## a free-standing (101) film of 5 cation layers cut from tetragonal (P42/nmc) Hf0.5Zr0.5O2, indexed on a 3.6 × 3.6 × 5.2 Å cell, Hf and Zr in alternate planes, 1×2 cell, bare
r²SCAN+rVV10 results
remark: not checked against measurements
surface energy γ (mean of both faces): 1.49 J m⁻²
ΔE vs. bulk monoclinic (P21/c): 513.2 meV per cation
ΔE_bulk of the parent phase relative to the m-phase (P21/c): 94.9 meV per cation
magnitude of the vacuum potential step across the slab: 0.04 eV

## slab model of the tetragonal HfO2 (112) surface (P42/nmc, free-standing, 8 cation layers), indexed on a 3.6 × 3.6 × 5.2 Å cell, 2×1 cell, bare
r²SCAN on r²SCAN+rVV10 geometries results
remark: not checked against measurements; it may have no barrier to the lower form; only metastable
surface energy γ (mean of both faces): 1.80 J m⁻²
ΔE vs. bulk monoclinic (P21/c): 657.3 meV per cation
magnitude of the vacuum potential step across the slab: 0.00 eV

## unsupported 10-cation-layer ZrO2 (-101) slab cleaved from the monoclinic P21/c phase, bare
one-shot HSE06 on r²SCAN+rVV10 orbitals and geometries results
remark: not checked against measurements
surface energy γ (mean of both faces): 1.37 J m⁻²
ΔE vs. bulk monoclinic (P21/c): 301.6 meV per cation

## a free-standing (0001) film of 4 cation layers cut from wurtzite (P63mc) GaN, 2×2 cell, with 3 × (F⁻ added on the positive face and H⁺ added on the negative face) per 35 Å² cell
r²SCAN+rVV10 results
remark: not checked against measurements
surface energy γ (mean of both faces, relative to the crystal and free HF at 0 K): 0.25 J m⁻²
E − E(bulk P63mc wurtzite + free HF) at 0 K: 68.2 meV per cation

## a free-standing (11-20) film of 10 cation layers cut from wurtzite (P63mc) ZnO, with 1 × (O added as a peroxide) on each face per 29 Å² cell
LDA on r²SCAN+rVV10 geometries results
remark: not checked against measurements
surface energy γ (mean of both faces, relative to the crystal and free O2 at 0 K): 1.57 J m⁻²
E − E(bulk P63mc wurtzite + free O2) at 0 K: 284.6 meV per cation
adsorption energy per O atom as peroxide, relative to the bare film and O2 (negative if favorable): 0.632 eV
magnitude of the vacuum potential step across the slab: 0.00 eV

## unsupported (0001) slab of corundum-type α-Al2O3 (space group R-3c) containing 5 cation layers, indexed on a 4.8 × 4.8 × 13.0 Å cell, bare
r²SCAN on r²SCAN+rVV10 geometries results
remark: not checked against measurements
surface energy γ (mean of both faces): 1.92 J m⁻²
energy relative to the bulk α (corundum, R-3c) phase: 469.0 meV per cation
magnitude of the vacuum potential step across the slab: 0.01 eV

## free-standing (001)-oriented anatase TiO2 film (I41/amd, 6 cation layers thick), 2×2 cell, with 2 × (O added as a peroxide) on each face per 57 Å² cell
LDA on r²SCAN+rVV10 geometries results
remark: not checked against measurements
surface energy γ (mean of both faces, relative to the crystal and free O2 at 0 K): 1.08 J m⁻²
adsorption energy per O atom as peroxide, relative to the bare film and O2 (negative if favorable): -0.433 eV
magnitude of the vacuum potential step across the slab: 0.01 eV

## Al5W (No. 182), (10-12) slab, outer planes as cut: Al2/Al2/AlW/Al2 at depths of 0.0/0.5/1.0/1.5 Å
optB88-vdW//rev-vdW-DF2 results
remark: not checked against measurements
surface energy γ (at mid-range chemical potentials): 1.55 J m⁻²

## CoSi2 (No. 225), (331) slab, outer planes as cut: Si/Co/Si/Si at depths of 0.0/0.3/0.6/1.2 Å
r²SCAN+rVV10//rev-vdW-DF2 results
remark: not checked against measurements
surface energy γ: 2.11 J m⁻²

## Si2Zr (No. 63), (010) slab, outer planes as cut: Si2/Zr/Si/Si at depths of 0.0/2.1/2.9/4.5 Å, axes: 3.7 × 14.8 × 3.7 Å
optB88-vdW//rev-vdW-DF2 results
remark: not checked against measurements
surface energy γ (at mid-range chemical potentials): 2.07 J m⁻²

## Mo5Si3 (No. 140), (100) slab, outer planes as cut: Mo2/Si2/Mo2/Mo2Si2 at depths of 0.0/0.6/1.4/2.2 Å, axes: 9.7 × 9.7 × 4.9 Å
r²SCAN+rVV10//rev-vdW-DF2 results
remark: not checked against measurements
surface energy γ: 3.22 J m⁻²

## unsupported (01-12) slab of corundum-type α-Ga2O3 (space group R-3c) containing 6 cation layers, indexed on a 5.0 × 5.0 × 13.4 Å cell, bare
LDA on r²SCAN+rVV10 geometries results
remark: not checked against measurements
surface energy γ (mean of both faces): 1.60 J m⁻²
energy relative to the bulk β (C2/m) phase: 437.4 meV per cation
energy of the crystal that it was cut from relative to the bulk β (C2/m) phase: -6.1 meV per cation
magnitude of the vacuum potential step across the slab: 0.00 eV